Calculated properties

Sn_Ga-H complex near the a-Al₂O₃/a-InGa₃Zn₂O₈ interface, within non-crystalline InGa₃Zn₂O₈, 0.7 Å from interface no. 1 by hybrid DFT (HSE06) (remark: one site in one model; includes a wider rearrangement of the stack; not checked against measurements) -> binding energy of H relative to interstitial H at 5.5 Å into the amorphous InGa₃Zn₂O₈, positive for bound, E_F at the a-InGa₃Zn₂O₈ CBM 0.26 eV